Simulation summary

crystal, space group, case, theory, remark, result
cubic Y2O3, Ia-3, "yttrium vacancy (V(Y)), on the Y site with 6 O neighbours at a mean 2.28 Å, net spin 1 μB at charge 0 and 0 μB at charge -1", HSE06, one charge is never the lowest (negative U); such values missed their lab check, emission bandwidth at 0 K for electron capture by a center of charge 0 0.61 eV
4H-SiC, -, "complex formed by a carbon interstitial and chlorine substituting for carbon (C(i)–Cl(C)), on the hexagonal site of C, net spin 0 μB at charge +1 and 1 μB at charge 0, in a metastable form at charge +1", HISS, it has rearranged away from the named sites; such values missed their lab check, "PL FWHM (0 K, hole capture, initial charge 0) 0.47 eV"
rutile TiO2, P42/mnm, "molybdenum substituting for titanium (Mo(Ti)), net spin 0 μB at charge +2 and 1 μB at charge +1", HISS, depends on the cell's size; the host also self-traps holes; such values missed their lab check, "PL FWHM (0 K, hole capture, initial charge +1) 0.50 eV"
MgO, Fm-3m, "rhodium substituting for magnesium (Rh(Mg)), net spin 0 μB at charge +1 and 1 μB at charge 0", HSE06, such values missed their lab check, "emission bandwidth at 0 K for electron capture by a center of charge +1 0.83 eV; PL FWHM (0 K, hole capture, initial charge 0) 0.75 eV"
C, Fd-3m, "B on C's site next to a vacancy of C, net spin 0 μB at charge +1 and 1 μB at charge 0", HSE06, such values missed their lab check, "emission bandwidth at 0 K for electron capture by a center of charge +1 0.23 eV; PL FWHM (0 K, hole capture, initial charge 0) 0.24 eV"
m-ZrO2, -, "arsenic substituting for oxygen (As(O)), on the O site with 3 Zr neighbours at a mean 2.09 Å, net spin 1 μB at charge +2 and 0 μB at charge +1", HISS, it has rearranged away from the named sites; one charge is never the lowest (negative U); such values missed their lab check, emission bandwidth at 0 K for electron capture by a center of charge +2 0.42 eV
rhombohedral LaAlO3, -, "nickel substituting for aluminum (Ni(Al)), net spin 1 μB at charge 0 and 2 μB at charge -1", r2SCAN, such values missed their lab check, emission bandwidth at 0 K for electron capture by a center of charge 0 0.58 eV
baddeleyite-type HfO2, -, "complex formed by an oxygen vacancy and aluminum substituting for hafnium (V(O)–Al(Hf)), on the O site with 3 Hf neighbours at a mean 2.08 Å, net spin 1 μB at charge 0 and 0 μB at charge -1, in a metastable form at charge -1", HISS, the host also self-traps holes; such values missed their lab check, "PL FWHM (0 K, hole capture, initial charge -1) 0.51 eV"
diamond cubic Si, Fd-3m, "complex formed by a sodium interstitial defect and carbon on a lattice site (Na(i)–C(Si)), net spin 1 μB at charge 0 and 0 μB at charge -1", HSE06, one charge is never the lowest (negative U); the pair isn't bound at some charges; such values missed their lab check, "emission bandwidth at 0 K for electron capture by a center of charge 0 0.10 eV; PL FWHM (0 K, hole capture, initial charge -1) 0.10 eV"